| Crystal | Space group | Method | Formation energy per atom [eV/atom] |
|---|---|---|---|
| MnFe2Ta2O8 | C2/c | PBE+U | -2.62 |